{"compound": "Ag3Hf2F14", "space_group": "P-1, No. 2", "system": "transition: Néel", "method": "HSE06 fit to orders", "Curie-Weiss temperature from HSE06 energy mapping [K]": -233}